Computed values

tetragonal ordered InSb0.5As0.5 (space group P-4m2) was studied in r²SCAN, where its elastic tensor component C44 equals 31.66 GPa, its νH equals 0.289, its Vickers hardness (empirical model) equals 3.655 GPa, its polycrystalline longitudinal sound velocity equals 3.829 km s⁻¹, its shear sound speed (polycrystalline) equals 2.085 km s⁻¹ and its elastic Debye temperature θD equals 218.6 K.

trigonal AlCuIr (space group P3m1) was studied in PET-OMat-S (machine-learned potential), where its elastic tensor component C44 equals 51.77 GPa, its νH equals 0.332, its polycrystalline longitudinal sound velocity equals 4.742 km s⁻¹, its shear sound speed (polycrystalline) equals 2.376 km s⁻¹ and its elastic Debye temperature θD equals 330.3 K.

wurtzite InAs (space group P63mc) was studied in LDA (remark: doubtful), where its elastic tensor component C44 equals 21.87 GPa, its νH equals 0.314, its Vickers hardness (empirical model) equals 3.856 GPa, its polycrystalline longitudinal sound velocity equals 4.041 km s⁻¹, its shear sound speed (polycrystalline) equals 2.105 km s⁻¹ and its elastic Debye temperature θD equals 232.8 K. Measurements on InAs (F-43m) find a Poisson's ratio of 0.28 (polycrystal), a Knoop hardness of 380 kgf/mm² (25 g load, orientation-dependent), a longitudinal speed of sound of 4.35 km/s and a transverse speed of sound of 2.35 km/s. Measurements on InAs (cubic, F-43m) find a Debye temperature of 248 K (300 K).

Within PET-OMat-S (machine-learned potential), rhombohedral ordered Cd0.5Hg0.5S (space group R3m) is found to have an elastic tensor component C44 of 14.87 GPa, a νH of 0.348, a polycrystalline longitudinal sound velocity of 3.544 km s⁻¹, a shear sound speed (polycrystalline) of 1.709 km s⁻¹ and an elastic Debye temperature θD of 191.8 K.

Al2SeS (space group P3m1) was studied in MACE-MPA-0+D3(BJ) (machine-learned potential), where its elastic tensor component C44 equals 3.06 GPa.

Within MACE-MPA-0 (machine-learned potential), tetragonal CoScBC (space group P4mm) is found to have an elastic tensor component C44 of 17.08 GPa.

Within SevenNet-l3i5 (machine-learned potential), Ge2SnTiO6 (space group P4/mmm) is found to have an elastic tensor component C44 of 56.88 GPa.

rhombohedral Cu3AuO2 (space group R-3m) was studied in SevenNet-l3i5 (machine-learned potential), where its elastic tensor component C44 equals 4.80 GPa, its νH equals 0.482, its polycrystalline longitudinal sound velocity equals 3.172 km s⁻¹, its shear sound speed (polycrystalline) equals 0.585 km s⁻¹ and its elastic Debye temperature θD equals 82.70 K.

Within PET-OMat-S (machine-learned potential), rhombohedral ordered Ge2.5Si0.5N4 (space group R-3m) is found to have an elastic tensor component C44 of 152.4 GPa, a νH of 0.175, a Vickers hardness (empirical model) of 26.84 GPa, a polycrystalline longitudinal sound velocity of 8.655 km s⁻¹, a shear sound speed (polycrystalline) of 5.432 km s⁻¹ and an elastic Debye temperature θD of 829.1 K.

trigonal Bi3Al2Ga (space group P3m1) was studied in GGA-PBEsol, where its elastic tensor component C44 equals 19.41 GPa.

rhombohedral Al3AsS3 (space group R3m) was studied in MACE-MPA-0 (machine-learned potential), where its elastic tensor component C44 equals 18.13 GPa, its νH equals 0.323, its polycrystalline longitudinal sound velocity equals 4.303 km s⁻¹, its shear sound speed (polycrystalline) equals 2.199 km s⁻¹ and its elastic Debye temperature θD equals 268.1 K.

trigonal ordered In0.5Ga0.5FeO3 (space group P-3m1) was studied in MACE-MPA-0 (machine-learned potential), where its elastic tensor component C44 equals 70.08 GPa.

Within PET-MAD-S 1.6 (machine-learned potential), tetragonal ordered YSc2.5Ga0.5N4 (space group P4/mmm) is found to have an elastic tensor component C44 of 136.8 GPa, a νH of 0.196, a polycrystalline longitudinal sound velocity of 8.460 km s⁻¹, a shear sound speed (polycrystalline) of 5.203 km s⁻¹ and an elastic Debye temperature θD of 745.8 K.

Within EAM (force field), rhombohedral CuCo (space group R-3m) is found to have an elastic tensor component C44 of 51.50 GPa, a νH of 0.310, a polycrystalline longitudinal sound velocity of 4.995 km s⁻¹, a shear sound speed (polycrystalline) of 2.621 km s⁻¹ and an elastic Debye temperature θD of 387.3 K.

Within PET-OMat-S (machine-learned potential), tetragonal Al4NPAs2 (space group P-42m) is found to have an elastic tensor component C44 of 64.90 GPa.

rhombohedral TiBaO2 (space group R3m) was studied in SevenNet-0 (machine-learned potential), where its elastic tensor component C44 equals 21.11 GPa, its νH equals 0.393, its polycrystalline longitudinal sound velocity equals 4.275 km s⁻¹, its shear sound speed (polycrystalline) equals 1.794 km s⁻¹ and its elastic Debye temperature θD equals 228.2 K.

Within MACE-MPA-0 (machine-learned potential), rhombohedral ordered In0.5GaAl0.5S3 (space group R3) is found to have an elastic tensor component C44 of 12.74 GPa, a νH of 0.378, a polycrystalline longitudinal sound velocity of 5.144 km s⁻¹, a shear sound speed (polycrystalline) of 2.279 km s⁻¹ and an elastic Debye temperature θD of 284.8 K.

Within PET-OMat-S (machine-learned potential), PbSrHf2O6 (space group P4/mmm) (at 3 GPa) is found to have an elastic tensor component C44 of 76.83 GPa.

trigonal PbSi5C5Sn (space group P3) was studied in PET-OMat-S (machine-learned potential), where its elastic tensor component C44 equals 89.11 GPa, its νH equals 0.209, its polycrystalline longitudinal sound velocity equals 7.202 km s⁻¹, its shear sound speed (polycrystalline) equals 4.370 km s⁻¹ and its elastic Debye temperature θD equals 602.2 K.

trigonal ordered InSe0.25S0.75 (space group P3m1) was studied in PET-OMAD-S+D3(BJ) (machine-learned potential), where its elastic tensor component C44 equals 12.70 GPa and its νH equals 0.294.

Within PET-OMat-S (machine-learned potential), tetragonal Sn3Al5Au4 (space group P-42m) is found to have an elastic tensor component C44 of 20.70 GPa, a νH of 0.381, a polycrystalline longitudinal sound velocity of 3.595 km s⁻¹, a shear sound speed (polycrystalline) of 1.574 km s⁻¹ and an elastic Debye temperature θD of 191.7 K.

Within revPBE, Nowotny–Juza ZnLiAs is found to have an elastic tensor component C44 of 41.28 GPa, a νH of 0.200, a polycrystalline longitudinal sound velocity of 4.781 km s⁻¹, a shear sound speed (polycrystalline) of 2.927 km s⁻¹ and an elastic Debye temperature θD of 365.3 K.

L12 Zn3Ti (space group Pm-3m) was studied in optB88-vdW, where its elastic tensor component C44 equals 78.74 GPa, its νH equals 0.289, its polycrystalline longitudinal sound velocity equals 4.955 km s⁻¹, its shear sound speed (polycrystalline) equals 2.700 km s⁻¹ and its elastic Debye temperature θD equals 365.0 K.

2H-SiC (space group P63mc) (started as wurtzite) was studied in EDIP (force field), where its elastic tensor component C44 equals 142.2 GPa, its energy relative to the P63mc phase equals 0.00 meV/atom, its νH equals 0.225, its Vickers hardness (empirical model) equals 22.99 GPa, its polycrystalline longitudinal sound velocity equals 11.56 km s⁻¹ and its shear sound speed (polycrystalline) equals 6.890 km s⁻¹. Experiment gives SiC (6H, P63mc) a Poisson's ratio of 0.17. Experiment gives SiC (alpha, P63mc) a Knoop hardness of 2480 kgf/mm², or 24.32 GPa (abrasive grade, about 98% SiC). Experiment gives SiC (phase not stated) a longitudinal speed of sound of 12000 m/s (ceramic, sintered) and a transverse speed of sound of 7640 m/s (ceramic, density 3.1 g/cm3, acoustic microscopy pulse echo).

Within LDA, cubic BiSc (space group Fm-3m) (on the lattice of ScSb) is found to have an elastic tensor component C44 of 20.75 GPa.

tetragonal ordered Hf0.5Zr0.5O2 (space group I-4m2) was studied in MACE-MPA-0 (machine-learned potential), where its elastic tensor component C44 equals 20.04 GPa, its νH equals 0.390, its polycrystalline longitudinal sound velocity equals 5.773 km s⁻¹, its shear sound speed (polycrystalline) equals 2.454 km s⁻¹ and its elastic Debye temperature θD equals 337.6 K.

rhombohedral Ga2InScO6 (space group R3) was studied in MACE-MPA-0+D3(BJ) (machine-learned potential), where its elastic tensor component C44 equals 68.53 GPa, its νH equals 0.309, its polycrystalline longitudinal sound velocity equals 6.691 km s⁻¹, its shear sound speed (polycrystalline) equals 3.518 km s⁻¹ and its elastic Debye temperature θD equals 526.9 K.

Within PET-OMat-S (machine-learned potential), rhombohedral ZrSiC2 (space group R3m) is found to have an elastic tensor component C44 of 23.05 GPa, a νH of 0.341, a polycrystalline longitudinal sound velocity of 7.165 km s⁻¹, a shear sound speed (polycrystalline) of 3.521 km s⁻¹ and an elastic Debye temperature θD of 493.6 K.

Within PET-MAD-S 1.6 (machine-learned potential), tetragonal Ti2RbCP (space group P4mm) is found to have an elastic tensor component C44 of 6.04 GPa.

Sb2Te3 (space group R-3m) was studied in LDA, where its elastic tensor component C44 equals 48.99 GPa.

Within EAM (force field), tetragonal Al6WTi (space group P4/mmm) (remark: doubtful: it relaxed to a cell whose proportions differ from the given one's by over 8%) is found to have an elastic tensor component C44 of 32.21 GPa, a νH of 0.361, a polycrystalline longitudinal sound velocity of 4.891 km s⁻¹, a shear sound speed (polycrystalline) of 2.278 km s⁻¹ and an elastic Debye temperature θD of 297.9 K.

Within PET-OMAD-S (machine-learned potential), trigonal PdLiO6Cl (space group P312) is found to have an elastic tensor component C44 of 5.90 GPa and a νH of 0.335.